DFT results

SevenNet-l3i5 (machine-learned potential) predicts that cubic Rh₂CaO₄ [Fd3̄m, cubic] (uniaxial strain ε = +3% along [111]) has a ΔE vs. the undeformed cell of 4.454 meV atom⁻¹ and a longitudinal stress in uniaxial tension (+) or compression (−) of 3.727 GPa.

HSE03 predicts that an isolated sheet of GaInS₂ (at the lattice parameters of InGaSe₂) has an E_vac − E_CBM of 4.89 eV.